Co(0001) (clean surface), surface Co atom (bonded to 9 Co, and to Cl of the adsorbate; 0.1 Å above the adsorbate-free surface's top heavy atom; one of 4 alike) beside intact adsorbed TaCl5, coverage 1.19 × 10¹⁴ cm⁻²; RPBE ΔSCF on r2SCAN+rVV10 geometries (remark: its lab check passed, but had no case like this; about the mean of a spin-split line); core-level Co 2p3/2 binding-energy shift (relative to the substrate's own line) -0.22 eV
GaP, Te-on-P substitution complexed with a N-on-P substitution, charge +1, Cs symmetry, local vibrational mode: the highest of 3, mainly a stretch of Ga-N; DFT-r2SCAN; isotope shift of the harmonic wavenumber (¹⁵N in place of ¹⁴N at the defect's N) -16.0 cm-1
hydrolytic Si–N scission mediated by aqueous NH₃ in a Si(NHSiH₃)₂(NH₂)-NHSiH₃ cluster representing silicon nitride, associative pathway, 3 additional explicit waters, etchant concentration 1 mol/L; ωB97M-V/SMD//B3LYP-D4 (remark: this method missed its lab check); Gibbs energy of the reactant complex relative to the separated reactants (25 °C) 22.2 kJ/mol; Gibbs energy of the first transition state relative to the separated reactants (Si-O forms and H transfer, 25 °C) 66.5 kJ/mol; Gibbs energy of the first intermediate relative to the separated reactants (adduct, 25 °C) 65.8 kJ/mol; Gibbs energy of the second transition state relative to the separated reactants (H transfer, 25 °C) 69.9 kJ/mol; Gibbs energy of the second intermediate relative to the separated reactants (adduct, 25 °C) 9.4 kJ/mol; Gibbs energy of the third transition state relative to the separated reactants (H transfer, 25 °C) 64.0 kJ/mol
theta-Al2O3 in C2/m, interstitial N, in the lowest form on its migration path; DFT-r2SCAN (remark: not checked against measurements); relaxation volume (charge -1, Fermi level at the valence band top) 8.8 Å³; relaxation volume (charge -1, Fermi level at the conduction band bottom) 1.6 Å³
hydroxylated α-cristobalite SiO₂(101) (single silanols, 4.9 OH/nm²), reaction Al-O-H* + GaMe3 → Al-O-GaMe2* + CH4 (next cycle's ligand exchange; following O-H* + AlMe3 → O-AlMe2* + CH4 and then O-AlMe2* + H2O → O-AlMe(OH)* + CH4 and then O-AlMe(OH)* + H2O → O-Al(OH)2* + CH4; the grafted Al is bonded to one O and one OH of the surface), 1.63 nm² supercell; r2SCAN+rVV10 (remark: the reference surface relaxed to a lower form; the starting fragment isn't quite the equation's); length of the new Ga-O bond in the product 2.06 Å
Ga DB (3 N back-bonds) with Mg on the Ga site, Si₃N₄ on polar GaN, near-interface, depth 0.6 Å in the GaN, Ga-polar (0001) face against Si₃N₄, interface 1; HISS (remark: one site in one model; a hybrid's energy for a metal is a doubtful reference; not checked against measurements); passivation reaction energy (negative if exothermic) exchanging atoms with hcp Mg and α-Ga (Fermi level at mid-gap of GaN) -0.77 eV
reaction Rh(C2H4)2Cp(g) + 49/6 O3(g) → Rh(s) + 9 CO2(g) + 13/2 H2O(g); ωB97M(2) with measured sublimation enthalpies (remark: the same calculation in ωB97M-V missed its lab check); reaction enthalpy at 298 K -69.24 eV
4H-SiC, interstitial N complexed with a Ti-on-Si substitution, minimum-energy configuration at every charge state; DFT-r2SCAN (remark: not checked against measurements); lowest principal value of the elastic dipole (positive if it expands the crystal) (charge 0) 8.6 eV; middle principal value of the elastic dipole (positive if it expands the crystal) (charge 0) 18.2 eV; highest principal value of the elastic dipole (positive if it expands the crystal) (charge 0) 37.3 eV
a-In-Zn-O (cation ratio In:Zn = 1:3), O atom (bonded to 2 In and 2 Zn; 3.41 Å from the defect) at an O vacancy holding one H (charge -1; as H on metal; the missing O was bonded to 1 In and 3 Zn; nearest metals Zn at 1.3 Å, In at 2.0 Å, Zn at 2.1 Å, Zn at 2.3 Å and Zn at 3.1 Å); DFT-r2SCAN (remark: not checked against measurements; a learned potential made the glass; it may ionize in a larger cell; metals trap two of the electrons, and in HSE06 such forms are almost never as stable as charge +1; without the cell's charged background, about 0.2 eV higher per unit of positive charge; with the core hole its sign may differ); initial-state O 1s binding-energy shift (relative to its element's mean in the defect-free film) -0.41 eV; initial-state O 1s binding-energy shift (relative to the same atom without the defect) -0.31 eV
monocation [Cu(C₉H₆NO)(H₂O)₄]⁺ in water solution, octahedral, doublet, ligand bound by 1 phenolic O and 1 ring N; ligand, in any protonation state: 8-hydroxyquinolinate; ωB97M-V/SMD//B3LYP-D4 with no outer waters; Wiberg bond order from Cu to the ligand's phenolic O 0.27; Wiberg bond order from Cu to the ligand's ring N 0.24; lowest Wiberg bond order from Cu to water 0.06; highest Wiberg bond order from Cu to water 0.15
beta-Si₃N₄, interstitial Zn, charge state 0, orientational average; r2SCAN + T-matrix and Boltzmann transport (remark: this method missed its lab check; this method makes the pure crystal's conductivity far too high; a defect's relative effect may be much too large; rough, as an atom is too loosely held to be harmonic); threshold defect concentration (lowering the lattice thermal conductivity at 300 K by 10%) 9.6e+18 cm⁻³; threshold defect concentration (lowering the lattice thermal conductivity at 300 K by 50%) 1.5e+20 cm⁻³
16-formula-unit wurtzite ZnO supercell with 1 Be_Zn, at equilibrium lattice parameters; DFT-PBEsol (remark: not checked against measurements; the wurtzite cell's phonons weren't tested); energy relative to the rock-salt phase -277.0 meV per formula unit
Co-for-Ni substitution at the Σ7 [1̄11] (321) symmetrical tilt GB of NiAl (CsCl prototype), boundary loaded with 3.26 solute atoms per nm²; r2SCAN + Landauer transport (remark: this method missed its lab check on pure metals' clean boundaries; what a magnetic solute adds depends strongly on the functional; the functionals differ on the solute's moment; may not be converged); specific resistance added to the clean boundary's 0.264 fΩ m²; specific resistance 1.00 fΩ m²; mean electron reflection probability 51.2 %; Landauer conductance per area 0.5102 ×10¹⁵ S/m²
reaction Mo(N(CH3)2)4(NH2)* + H* → Mo(N(CH3)2)3(NH2)* + HN(CH3)2* on Mo/N-terminated β-Mo2N(001); harmonic transition-state theory on optB88-vdW//rev-vdW-DF2 (remark: the same calculation in rev-vdW-DF2 missed its lab check on barriers); log10 of the forward rate constant in s⁻¹ (200 °C, per site at unit coverages) 1.1; log10 of the forward rate constant in s⁻¹ (300 °C, per site at unit coverages) 3.2; log10 of the forward rate constant in s⁻¹ (400 °C, per site at unit coverages) 4.7; log10 of the backward rate constant in s⁻¹ (300 °C, per site at unit coverages) -5.2
Ga DB (3 N back-bonds) with Zn on the Ga site, SiO₂ on polar GaN, near-interface, depth 0.6 Å in the GaN, Ga-polar (0001) face against SiO₂, interface 1; DFT-HSE06 (remark: one site in one model; a hybrid's energy for a metal is a doubtful reference; not checked against measurements); passivation reaction energy (negative if exothermic) exchanging atoms with hcp Zn and α-Ga (Fermi level at mid-gap of GaN) 0.66 eV
amorphous In-Ga-Zn-O (In:Ga:Zn = 10:1:1), O atom (neighbours Ga at 2.03 Å (which has 5 O), In at 2.11 Å (6 O), In at 2.16 Å (6 O)), defect-free melt-quenched model 6, after rearrangement to a lower-energy configuration, 1 eV broadening, energies calibrated against the measured peak of ZnO; r2SCAN with half a core hole (remark: such values missed their lab check; a learned potential made the glass); peak energy of the O K-edge absorption (5th of 5 peaks) 546.2 eV
CO on hydroxylated MgO(111) with a bridging-OH density of 13.1 per nm², molecularly adsorbed at 1.09 per nm²; HSE06-D3//r2SCAN+rVV10 (remark: not checked against measurements); adsorption energy (negative if bound) -0.17 eV
amorphous-phase CaMgSi₂O₆, one N2 molecule, lowest-energy site in one cell, centered 2.71 Å from the nearest atom of the pristine glass, shortest contact N–Mg 2.64 Å; r2SCAN on r2SCAN+rVV10 geometries (remark: not checked against measurements; a learned potential made the glass); solution energy (from the free gas, negative if bound) -0.11 eV
amorphous In-Ga-Zn oxide (In:Ga:Zn = 1:4:1), Ga atom (bonded to 4 O at 1.83 to 1.85 Å), defect-free, quenched sample 7; r2SCAN with semicore states (remark: such values missed their lab check; a learned potential made the glass); quadrupole coupling C_Q of ⁷¹Ga 17.6 MHz
a-In-Ga-O (cation ratio In:Ga = 2:1), O atom (bonded to 2 In and 2 Ga at 2.03 to 2.29 Å), pristine structure from quench run 4; r2SCAN with semicore states (remark: such values missed their lab check; a learned potential made the glass); quadrupole coupling C_Q of ¹⁷O 2.70 MHz
unmodified rhenium (0001), ordered monolayer of the carboxylic acid C5H10O2 (R-COOH → RCOO* + ½ H2, R = butyl); r2SCAN+rVV10 on rev-vdW-DF2 geometries (remark: this kind of calculation missed its lab check); packing density with the lowest energy per molecule (out of 3.81, 4.36 and 5.08) 4.36 molecules/nm²
reaction Ru(dmbd)(CO)3* + O* → Ru(CO)3* + CH3C(CH2)C(CH3)CH2O* on Ru(10-15) precovered with 5.9 O per nm², 1.69 nm² cell, dmbd: 2,3-dimethylbutadiene; RPBE//rev-vdW-DF2 (remark: the layer rearranges into a higher form than its reference, and a lower one may exist; the search may have missed a lower arrangement of the layer; only an estimate, as no saddle converged); activation barrier from the separately adsorbed reactants 1.31 eV
β-Ga₂O₃ (space group C2/m) doped with 3.2×10²¹ cm⁻³ Bi (8.33% substitution on the Ga sublattice), dopants: neutral and periodic, site neighbors: 6 O, lattice: undoped r2SCAN, SOC: off; HSE06 on r2SCAN geometries (remark: not checked against measurements); computed mean energy of the impurity band in the gap (above the valence band edge) 1.61 eV; computed bottom of the impurity band in the gap (above the valence band edge) 1.18 eV; computed top of the impurity band in the gap (above the valence band edge) 1.74 eV; filling of the impurity band in the gap 100 %; share on Bi of the impurity band in the gap 30 %; share on Bi's neighbors of the impurity band in the gap 59 %
ZnO, O monovacancy complexed with an Ag-on-Zn substitution, charge +2, spin 1/2, about Cs symmetry, nucleus: Zn with 4 O at 1.95 to 2.00 Å, 3.07 Å from the atom with the most spin, mean of 2 alike; PBEsol on HSE06 geometries; quadrupole coupling eQVzz/h of ⁶⁷Zn -9.05 MHz; net spin on the atom (in its Voronoi cell) 0.010 electrons
In₃AlAs₄ in P4̄3m, Nb-on-Al substitution, alloy with an ordered atomic arrangement; G0W0 from r2SCAN + r2SCAN+rVV10 relaxation energies (remark: spin-orbit coupling matters here, and is left out; less sure for a partly filled d or f shell; a charge may not be stable; not converged with the cell's size; not checked against measurements); transition level above valence band (+2/+1) 0.45 eV
Ni₂Al₃ in P3̄m1, O at a vacancy of Ni near Ni on Al's site, on one Al 2d site; RPBE + defect scattering theory (remark: not checked against measurements; another form has nearly the same energy); residual resistivity in the dilute limit (averaged over directions) 35.8 μΩ cm per at.%
Te-doped Si₃Ge (P-4m2, 3.12% of Ge sites substituted, 3.8×10²⁰ cm⁻³), chemically ordered alloy, periodic neutral impurities, r2SCAN lattice of the undoped host, spin-orbit coupling neglected; TASK on r2SCAN geometries (remark: not checked against measurements); number of free electrons per dopant 2
a-Ga-Zn-O (cation ratio Ga:Zn = 1:2), Zn atom (bonded to 4 O; 2.65 Å from the defect) at interstitial H (charge -1; as a hydroxyl; nearest metals Zn at 2.2 Å, Zn at 2.4 Å, Zn at 2.5 Å, Zn at 2.6 Å and Zn at 2.7 Å); LAK on r2SCAN geometries (remark: such values missed their lab check; a learned potential made the glass; metals trap two of the electrons, and in HSE06 such forms are almost never as stable as charge +1; includes a lasting rearrangement of the glass); quadrupole coupling C_Q of ⁶⁷Zn 18.1 MHz
free-standing (111) slab of polar orthorhombic (Pca21) HfO₂ with 6 cation layers, polar along c, 1×2 in-plane supercell, 2 ion pairs adsorbed (OH⁻ on the positive side, H⁺ on the negative side), 2 substitutional aluminum on hafnium sites and 1 oxygen vacancy per 90 Å² supercell, dopants in the cation plane nearest the negative polar surface; r2SCAN on r2SCAN+rVV10 geometries (remark: not checked against measurements; includes a lasting rearrangement of the host); solution energy (taking up corundum and giving off monoclinic HfO2) 0.488 eV per Al
encounter complex of the gas-phase protolysis Nb(N(CH₃)₂)5 + N₂H₄ → Nb(N(CH₃)₂)4(NH₂NH) + HN(CH₃)₂, 2S+1 = 1; ωB97X-D3(BJ); entropy at 298 K and 1 bar relative to the separated reactants -182.2 J/(mol K); total Hirshfeld charge on the first reactant's atoms -0.15 e
Al3Zr in Pm-3m, interstitial N next to a vacancy of Zr; DFT-r2SCAN (remark: not checked against measurements); formation energy relative to that of N's most stable site (extreme Al-rich limit, where a native defect costs no energy) 0.00 eV; formation energy relative to that of N's most stable site (extreme Zr-rich limit, where a native defect costs no energy) 1.13 eV; formation energy relative to that of N's most stable site (chemical potentials midway between their two extremes) 0.31 eV
CCOH adsorbed on Al/Ru-terminated RuAl(110); rev-vdW-DF2 (remark: this method missed its lab check); formation energy (against CH4(g), H2O(g) and H2(g)) 2.97 eV